Computed values

GGA-PBEsol predicts that MgCd3S3Se (Fmm2) has a near-Fermi-level density of states (DOS, window half-width ≈ 0.4 eV) of 0.157 states/eV per atom and an energy per atom referenced to the Pmmm atomic arrangement of -3.248 meV/atom.

r²SCAN predicts that SrCoPdO6 (P-31m) (-1% [0001] uniaxial strain) (remark: doubtful: two programs disagree under PBEsol) has a near-Fermi-level density of states (DOS, window half-width ≈ 0.4 eV) of 0.618 states/eV per atom and a spin polarization around the Fermi energy of -29.70 %.

r²SCAN gives Pd2PTe3 (P-3m1) (on the lattice of Pd2AsTe3) a near-Fermi-level density of states (DOS, window half-width ≈ 0.4 eV) of 0.409 states/eV per atom.

r²SCAN gives CoNi5O8 (F-43m) (+2% biaxial strain parallel to (111)) (remark: doubtful: the cells may be in different spin or electronic states, so their differences needn't come from the stated change) a near-Fermi-level density of states (DOS, window half-width ≈ 0.4 eV) of 0.749 states/eV per atom, a spin polarization around the Fermi energy of 34.98 % and a maximum site-projected spin moment of 2.365 μB.

OFR2 predicts that Pd4In3Sn3 (Pm) has a near-Fermi-level density of states (DOS, window half-width ≈ 0.4 eV) of 0.373 states/eV per atom.

GGA-PBEsol predicts that IrGe4 (P3121) has a near-Fermi-level density of states (DOS, window half-width ≈ 0.4 eV) of 0.248 states/eV per atom.

DFT-LDA predicts that Ba3CrN3 (Cmcm) has a near-Fermi-level density of states (DOS, window half-width ≈ 0.4 eV) of 0.501 states/eV per atom.

DFT-LDA gives TaRe3S5Te3 (P3m1) a near-Fermi-level density of states (DOS, window half-width ≈ 0.4 eV) of 0.705 states/eV per atom.

GGA-PBEsol predicts that Cu2HgPbS3Se (P1) (P1 ordering, 50% unlike pairs) has a near-Fermi-level density of states (DOS, window half-width ≈ 0.4 eV) of 0.397 states/eV per atom and an energy per atom referenced to the Cm atomic arrangement of 1.000 meV/atom.

HSE gives Ta2TiSi3C6 (P3m1) (+2% biaxial strain in the (11-20) plane) (remark: doubtful: the average over energy may be far from the value at the Fermi level itself, and can even change the other way) a near-Fermi-level density of states (DOS, window half-width ≈ 0.4 eV) of 0.247 states/eV per atom.

HSEsol gives Pt6Mn5Al (C2/m) (remark: not the ground state) a near-Fermi-level density of states (DOS, window half-width ≈ 0.4 eV) of 0.335 states/eV per atom, a spin polarization around the Fermi energy of -20.17 % and a maximum site-projected spin moment of 4.257 μB.

rMS-RPBEl gives Fe2IrZn (Cmmm) (↑↑ spin arrangement) a near-Fermi-level density of states (DOS, window half-width ≈ 0.4 eV) of 0.693 states/eV per atom, a spin polarization around the Fermi energy of -21.64 % and a maximum site-projected spin moment of 2.720 μB.

GGA-PBEsol predicts that Pt4Ni3PdAu4Ga4 (I4mm) has a near-Fermi-level density of states (DOS, window half-width ≈ 0.4 eV) of 0.358 states/eV per atom.

r²SCAN predicts that CdGeN2 (cadmium germanium nitride) (R-3m) has a near-Fermi-level density of states (DOS, window half-width ≈ 0.4 eV) of 0.172 states/eV per atom.

GGA-PBEsol gives Y3Ga3Zn2N2 (R-3m) (lattice parameters set to Y3Sc3Zn2N2 values) a near-Fermi-level density of states (DOS, window half-width ≈ 0.4 eV) of 0.575 states/eV per atom.

optB88-vdW gives Hf3TiRh4Si4 (Pm) a near-Fermi-level density of states (DOS, window half-width ≈ 0.4 eV) of 0.657 states/eV per atom.